Simulation summary

DFT (PBE) gives the (010) surface of monoclinic AlTaO4 (aluminium tantalate) [#15] (15.0 Å film) an electron affinity χ of 3.94 eV.
HSE06@PBE gives the (001) surface of orthorhombic ordered Si0.5Ge0.5 [#51] (22.0 Å film, hydrogen-capped) an electron affinity χ of 3.56 eV.
DFT-LDA gives the (11-20) surface of hexagonal ordered Mg0.5Zn0.5O [#187] (7.0 Å film) an electron affinity χ of 3.29 eV.
revPBE gives the (11-20) surface of rhombohedral YKS2 [#166] (8.1 Å film) an electron affinity χ of 2.01 eV.
HSE06@PBE gives the (10-10) surface of wurtzite indium(III) phosphide [#186] (14.3 Å film) an electron affinity χ of 3.77 eV. When InP (F-43m) is measured, the electron affinity is 4.48 eV.
DFT (PBE) gives the (010) surface of GeSiO4 [Cmmm] (15.3 Å film) an electron affinity χ of 5.33 eV.
HSE06+D3(BJ) predicts that the (10-10) surface of wurtzite indium(III) arsenide [#186] (14.9 Å film) has an electron affinity χ of 4.16 eV. In experiments on InAs (F-43m), the electron affinity is 4.9 eV (300 K).
DFT (PBE) predicts that the (100) surface of orthorhombic ordered Cd0.8Zn0.2Te [#44] (6.9 Å film) has an electron affinity χ of 3.78 eV.
vdW-DF-C09 predicts that the (100) surface of tetragonal ordered Hf0.5Zr0.5O2 [#119] (6.0 Å film) has an electron affinity χ of 2.89 eV.
r2SCAN+D3(BJ) gives a two-dimensional crystal of monoclinic BiSbSeTe2 [#11] (1 layer) an electron affinity χ of 4.34 eV.
DFT (PBEsol) predicts that the (100) surface of anatase TiO2 [I41/amd] (5.7 Å film) has an electron affinity χ of 4.74 eV. Measurements on TiO2 (anatase, I41/amd) find an electron affinity of 3.9 eV.
PBEsol+D3(BJ) predicts that the (0001) surface of ilmenite-type zinc tin trioxide (19.1 Å film) has an electron affinity χ of 5.37 eV.